Within r2SCAN+D3(BJ)-ATM, Ti3IrSi4 (space group Pm) is found to have a cell volume per atom of 14.2 Å^3/atom.

Ta6Mo (space group C2/m) was studied in PBEsol, where its cell volume per atom equals 17.3 Å^3/atom.

Within LDA, Mg2PtO4 (space group Imma) (-1.5% uniaxial deformation along [001]) is found to have an orientationally averaged effective hole mass (harmonic average) of 1.540 m_e, a strain energy per atom of 0.809 meV atom⁻¹ and a σ (uniaxial, tension positive) of -1.411 GPa.

Within PBEsol, LiNbO2 (space group P63/mmc) is found to have an orientationally averaged electronic relative permittivity εr,∞ of 8.616.

TaW3Ag (space group Cm) (-1% uniaxial deformation along [001]) was studied in PET-OMAD-S (machine-learned potential), where its cell volume per atom equals 16.1 Å^3/atom.

Ga3AlIn2N6 (space group P31m) was studied in GFN1-xTB (tight binding), where its cell volume per atom equals 14.1 Å^3/atom.

In2GaAlO6 (space group R3) was studied in PBE, where its G_VRH equals 76.73 GPa, its E_VRH equals 201.2 GPa, its elastic constant C11 equals 313.5 GPa, its elastic constant C12 equals 143.5 GPa and its elastic constant C13 equals 104.2 GPa.

RuIrPtNi (space group Pmmm) was studied in PBE, where its formation energy from the elements equals 0.09 eV/atom.